We ran DFT-HSE06 on a neutral Y monovacancy in YAgS2 (space group No. 62) (32-atom host supercell, chemical potentials taken from the elemental phases) (remark: doubtful: it includes the strain energy of another functional's geometry) and found that its defect formation energy is 9.02 eV.

When the (110) surface of Mg2GeSiN4 (space group Pmn21) (8.4 Å film) is calculated with DFT-r2SCAN, the E_surf is 1.71 J/m^2.

When N substituting for O (site 4 of 8) in Ca3LaTi4O12 (space group No. 6) (substitution level 1/24) is calculated with DFT-r2SCAN, the electronic density of states near the Fermi level (within about 0.4 eV) is 0.167 states/eV per atom.

We ran DFT-r2SCAN on a neutral Nb monovacancy (site 2 of 2) in TiNb4WC4 (space group No. 2) (30-atom host supercell) and found that its electronic density of states near the Fermi level (within about 0.4 eV) is 0.373 states/eV per atom.

We ran N12-SX on the (11-20) CsRbY2Se4 surface (space group No. 187) (4.2 Å thick film) and found that its electron affinity (EA) is 1.85 eV.

We ran DFT-PBEsol on a sheet of As2O3 and found that its electron affinity (EA) is 2.41 eV.

We ran DFT-PBEsol on Pb substituting for In (site 2 of 3) in In5GaSb6 (space group P1) (1 in 15) (remark: doubtful) and found that its ΔE_sub is 0.84 eV.

When the (100) Hf2Nb2CN2 surface (space group No. 44) (4.4 Å thick film) is calculated with HSE03, the computed band gap Eg is 0.00 eV.

We ran DFT-PBEsol on Bi substituting for Ti (site 2 of 2) in La4Ti3O12 (space group No. 148) (substitution level 1/6) (remark: doubtful: two programs disagree under PBEsol) and found that its ΔE_sub is 8.10 eV.

When the (010) Ga3Al2NP4 surface (space group No. 8) (7.5 Å thick film) is calculated with rMS-RPBEl, the ionization potential is 5.55 eV.

We ran MACE-MPA-0 (machine-learned potential) on Co substituting for Ni in ScNi2Zn10 (space group P-1) (1 in 4) and found that its ΔE_sub is 0.50 eV.

We ran DFT-HSE06 on a neutral Zr monovacancy in Hf3ZrC4 (space group No. 123) (32-atom host supercell, chemical potentials taken from the elemental phases) (remark: doubtful: it includes the strain energy of another functional's geometry) and found that its defect formation energy is 10.44 eV.

We ran DFT-r2SCAN on InGa3Se4Te4 (space group No. 1) and found that its V/N is 29.0 Å³ per atom.

When the (100) Ni4Au2Sn7 surface (space group No. 12) (19.7 Å thick film) is calculated with vdW-DF3-opt1, the WF is 4.65 eV.

We ran r2SCAN+rVV10 on TiNi2Al5 (space group No. 139) and found that its electronic density of states near the Fermi level (within about 0.4 eV) is 0.303 states/eV per atom.

When Sn substituting for Ta in 2H-TaS2 (substitution level 1/8) is calculated with optB88-vdW (remark: doubtful: it includes the strain energy of another functional's geometry), the ΔE_sub is 4.10 eV.